Within DFT-r2SCAN, a pair made of Si on the C site and vanadium incorporated on the Si sublattice in 4H-SiC (4H polytype, charge +2, Cs symmetry, local vibrational mode: the highest of 5, mainly a stretch of C-Si) (remark: may lie within the host's longitudinal optical band) is found to have a mode KE fraction on one C (1.77 Å from defect Si) of 0.59, a fraction of the mode's kinetic energy localized on the defect's Si atom of 0.23 and an inclination to the c axis of the motion of the silicon atom in the defect of 72 °. A pair made of B incorporated on the Si sublattice and a F interstitial (B(Si)–F(i)) in low quartz (SiO2) (charge -1, C1 symmetry, local vibrational mode: the 2nd highest of 4) was studied in DFT-r2SCAN, where its fraction of the mode's kinetic energy localized on the defect's B atom equals 0.55, its fractional contribution to the mode's kinetic energy from the larger contributor of 2 oxygen atoms 1.37 Å from the defect's boron equals 0.20, its KE(O)/KE(mode) for O at 1.37 Å from defect B (lower ratio of 2 such atoms) equals 0.12 and its inclination to the c axis of the motion of the boron atom in the defect equals 86 °. C on Si's site next to Ge on Si's site in beta-Si3N4 in P63/m (charge -2, C1 symmetry, local vibrational mode: the 2nd highest of 2 found about its light atoms, mostly of atoms other than the defect's C, in a phonon gap) was studied in DFT-r2SCAN (remark: further local modes may be missing; may lie within the host's longitudinal optical band), where its fraction of the mode's kinetic energy on one N atom 1.51 Å from the defect C atom equals 0.28, its mode KE fraction on one Si (1.94 Å from defect C) equals 0.17, its fractional contribution to the mode kinetic energy from a N atom in the neighbourhood of the defect equals 0.12, its fractional contribution to the mode kinetic energy from a Si atom in the neighbourhood of the defect equals 0.11 and its fraction of the mode's kinetic energy on one N atom 1.50 Å from the defect C atom equals 0.04. A pair made of In on a lattice site and an O interstitial (In(Si)–O(i)) in Si (charge +1, Cs symmetry, local vibrational mode: the 2nd highest of 2, mainly a stretch of Si-O) was studied in DFT-r2SCAN (remark: the structure may be metastable in r2SCAN), where its mode KE fraction on one Si (1.67 Å from defect O) equals 0.49, its mode KE fraction on one Si (1.63 Å from defect O) equals 0.33 and its fraction of the mode's kinetic energy localized on the defect's O atom equals 0.15. A pair made of C incorporated on the O sublattice and a H interstitial (C(O)–H(i)) in ferroelectric orthorhombic HfO2 (charge -3, at a 4-fold site of O, C1 symmetry, local vibrational mode: the 4th highest of 4) was studied in DFT-r2SCAN, where its fraction of the mode's kinetic energy localized on the defect's C atom equals 0.78.